PBE0-D3(BJ)//ωB97X-D3(BJ) gives the gas-phase encounter complex of SiCl<sub>3</sub>(CH<sub>2</sub>CH<sub>2</sub>CH<sub>3</sub>) and HOSiH<sub>2</sub>OSiH<sub>2</sub>OH leading to SiCl<sub>2</sub>(CH<sub>2</sub>CH<sub>2</sub>CH<sub>3</sub>)(OSiH<sub>2</sub>OSiH<sub>2</sub>OH) and HCl (singlet; second reactant: a molecular model of a pair of neighbouring silanols; surface modeled: silica) (remark: not checked against measurements) an enthalpy relative to the separated reactants at 298 K of -26.7 kJ/mol. PBEsol on r2SCAN geometries gives a single interstitial K atom in a-Ga<sub>2</sub>O<sub>3</sub> (charge +1, Fermi level at mid-gap, mean over cells' lowest sites) (remark: not checked against measurements; a learned potential made the glass) a solution energy relative to bulk K of -3.01 eV and a dissolution energy with respect to a free K atom of -3.93 eV.